{"formula": "CaPbF6", "sg": "Fm-3m", "case": "at 2 GPa", "xc": "SevenNet-l3i5 (machine-learned potential)", "V/N [Å³ per atom]": 19.9}
{"formula": "Ge3Nb4Sn", "sg": "No. 6", "xc": "LDA", "formation enthalpy [eV atom⁻¹]": -0.01}
{"formula": "SrCaO2", "sg": "I41/amd", "xc": "r2SCAN", "static k value": 20.1}
{"formula": "Mo2NbTa", "sg": "No. 216", "xc": "rSCAN", "density of electronic states g(E) within roughly 0.2 eV on either side of the Fermi level [states/eV per atom]": 0.699, "⟨v_F⟩ [10⁵ m/s]": 6.774, "relative energy E_rel (reference: P4/mmm structure) [meV atom⁻¹]": 80.16}
{"formula": "HPbSeCl", "sg": "C2/m", "xc": "HSE06", "computed energy gap [eV]": 2.44}
{"formula": "Ca2MgPd2", "sg": "No. 71", "xc": "r2SCAN", "computed energy gap [eV]": 0.00}
{"formula": "Cd4SSeTe2", "sg": "P3m1", "xc": "PET-MAD-S 1.6 (machine-learned potential)", "lowest zone-centre optic mode frequency (negative when imaginary) [cm-1]": 24.58, "κ_l,avg (300 K) [W m⁻¹ K⁻¹]": 3.087, "in-plane (⊥ c) lattice thermal conductivity at 300 K [W m⁻¹ K⁻¹]": 3.277, "c-axis component of the lattice thermal conductivity tensor at 300 K [W m⁻¹ K⁻¹]": 2.706, "directionally averaged lattice thermal conductivity at 300 K without isotope scattering [W m⁻¹ K⁻¹]": 3.129}
{"formula": "MgN2Ti", "sg": "No. 62", "xc": "r2SCAN", "remark": "without LO-TO splitting", "highest phonon wavenumber at q = 0 (without LO–TO splitting) [cm-1]": 756}